Within PBEsol, B7NP6 [R3, No. 146] is found to have a static permittivity of 10.
Within r2SCAN, CsInBr3 [Imm2, No. 44] is found to have a static permittivity of 5.
Cu2InAlS3Se [P1, No. 1] was studied in PBEsol (remark: doubtful), where its static permittivity equals 11.
Within PBEsol, CsRbLiInH6 [P3m1] (+0.8% biaxial strain in the (0001) plane) is found to have a static permittivity of 11.